Calculated properties

## amorphous In-Ga-Zn oxide (In:Ga:Zn = 5:1:6), O atom (bonded to 1 In and 3 Zn; 2.88 Å from the defect) at an O vacancy (charge +2; the missing O was bonded to 2 In and 2 Zn; nearest metals Zn at 2.1 Å, In at 2.2 Å, In at 2.6 Å, Zn at 2.8 Å and Zn at 3.1 Å)
HSE06 on r²SCAN geometries results
remark: such values missed their lab check; a learned potential made the glass
¹⁷O NMR quadrupolar coupling parameter C_Q: 3.42 MHz

## amorphous Ga-Zn-O with Ga:Zn = 1:1, O atom (bonded to 2 Ga; to 2 Ga and 1 Zn without the defect; 2.90 Å from the defect) at interstitial H (charge -1; as H on metal; nearest metals Zn at 1.7 Å, Zn at 1.7 Å, Zn at 3.2 Å, Ga at 3.3 Å and Ga at 3.3 Å)
r2SCAN results
remark: such values missed their lab check; a learned potential made the glass; usually not the lowest form at this charge
¹⁷O NMR quadrupolar coupling parameter C_Q: 4.41 MHz
asymmetry parameter η of the electric field gradient tensor: 0.82